Simulation summary

At the DD-PBE0 on HSE06 geometries level, a cobalt atom occupying a lanthanum lattice site (CoLa) in hexagonal lanthanum(III) oxide (No. 164) (charge -2, spin 1, about C1 symmetry, nucleus: La with 7 O at 2.36 to 2.80 Å, 4.02 Å from the atom with the most spin, mean of 2 alike) (remark: hardly checked against measurements for such a metal; the isotropic part lacks core polarization) shows an A_iso(¹³⁹La) of 3.59 MHz and an anisotropic ¹³⁹La hyperfine coupling constant b (A∥ = a + 2b) of 0.46 MHz.